DFT results

| compound | space group | system | theory | average DOS within approximately ±0.4 eV of the Fermi level [states/eV per atom] |
|---|---|---|---|---|
| Al1 B4 Ti3 | Pmmm | cadmium incorporated on the aluminum sublattice (Cd_Al), 1 in 4 | HSE06 | 0.252 |